DFT (PBEsol) gives Al₉Cu₂Ni₂Ti₂ (P3m1) ([0001], [112̄0] shear strain component = +3.38%) a ⟨d_NN⟩ of 2.480 Å, a shortest Cu nearest-neighbour distance of 2.409 Å and a longest center-to-vertex distance in the Cu coordination polyhedron of 3.119 Å.
DFT (PBEsol) predicts that TiZrSn₂O₆ (P4/mmm) (using the Pb₂ZrTiO₆ cell parameters) has a ⟨d_NN⟩ of 2.136 Å and a ⟨d_NN⟩ (Sn site, 12-fold coordination) of 2.855 Å.
r2SCAN meta-GGA gives Pb₆SeTe₅ (P3̄m1) (uniaxially strained by +2% along [112̄0], zero transverse strain) a ⟨d_NN⟩ of 3.225 Å, a shortest Se nearest-neighbour distance of 3.120 Å and a longest center-to-vertex distance in the Se coordination polyhedron of 3.169 Å.
rev-vdW-DF2 predicts that CdSnBr4 (C2/m) (on the lattice of CdSnCl4) has a ⟨d_NN⟩ of 2.783 Å and a ⟨d_NN⟩ (Br site, 3-fold coordination) of 2.843 Å.
DFT (PBEsol) predicts that Nowotny–Juza ZnLiP (uniaxially strained by +1% along [001], zero transverse strain) has a ⟨d_NN⟩ of 2.460 Å, a shortest Zn nearest-neighbour distance of 2.460 Å and a longest center-to-vertex distance in the Zn coordination polyhedron of 2.460 Å.
DFT (PBEsol) gives W₂TaN₃ (Amm2) (ε_biax = +3% in the (100) plane, all other strains zero) a ⟨d_NN⟩ of 2.227 Å, a shortest Ta nearest-neighbour distance of 2.236 Å and a longest center-to-vertex distance in the Ta coordination polyhedron of 2.245 Å.
DFT (PBE) predicts that Al₃InP₂As₂ (Pm) (ε_biax = +2.4% in the (001) plane, all other strains zero) has a ⟨d_NN⟩ of 2.483 Å, a shortest Al nearest-neighbour distance of 2.443 Å and a longest center-to-vertex distance in the Al coordination polyhedron of 2.516 Å.
DFT (PBEsol) gives wurtzite InP (P63mc) (+2% biaxial strain in the (0001) plane, other dimensions held) a ⟨d_NN⟩ of 2.569 Å, a shortest In nearest-neighbour distance of 2.569 Å and a longest center-to-vertex distance in the In coordination polyhedron of 2.577 Å.
DFT (PBE) predicts that SnSi₃O₈ (C2) (using the GeSi₃O₈ cell parameters) has a ⟨d_NN⟩ of 1.666 Å and a ⟨d_NN⟩ (Sn site, 4-fold coordination) of 1.952 Å.
DFT (PBE) gives K₂BrI (P4/mmm) ([100], [001] shear strain component = +6.75%) a ⟨d_NN⟩ of 3.510 Å, a shortest I nearest-neighbour distance of 3.648 Å and a longest center-to-vertex distance in the I coordination polyhedron of 3.734 Å.
DFT (PBE) gives SnGe2SeTe2 (Imm2) (+3.6% biaxial strain in the (001) plane, other dimensions held) a ⟨d_NN⟩ of 2.856 Å, a shortest Ge nearest-neighbour distance of 2.849 Å and a longest center-to-vertex distance in the Ge coordination polyhedron of 3.411 Å.
DFT (PBEsol) gives AlIn3NSb3 (R3m) (+2.4% biaxial strain in the (0001) plane, other dimensions held) a ⟨d_NN⟩ of 2.354 Å, a shortest In nearest-neighbour distance of 2.300 Å and a longest center-to-vertex distance in the In coordination polyhedron of 2.300 Å.
rev-vdW-DF2 predicts that Fe₃SSe₂ (P4/nmm) (ε_biax = +1.6% in the (001) plane, all other strains zero) has a ⟨d_NN⟩ of 2.236 Å, a shortest Fe nearest-neighbour distance of 2.164 Å and a longest center-to-vertex distance in the Fe coordination polyhedron of 2.605 Å.
DFT (PBEsol) gives NbFeBa₂O₆ (P4/mmm) (ε_biax = +2.4% in the (001) plane, all other strains zero) a ⟨d_NN⟩ of 2.168 Å, a shortest O nearest-neighbour distance of 1.955 Å and a longest center-to-vertex distance in the O coordination polyhedron of 2.176 Å.
DFT (PBE) predicts that GeBiGaTe4 (P2) (on the lattice of GeBiSbTe4) has a ⟨d_NN⟩ of 2.793 Å and a ⟨d_NN⟩ (Ga site, 6-fold coordination) of 3.077 Å.
r2SCAN meta-GGA predicts that CsRbZrF6 (P-3m1) (+1.5% uniaxial strain along [1-100], other dimensions held) has a ⟨d_NN⟩ of 2.240 Å, a shortest Cs nearest-neighbour distance of 3.018 Å and a longest center-to-vertex distance in the Cs coordination polyhedron of 3.253 Å.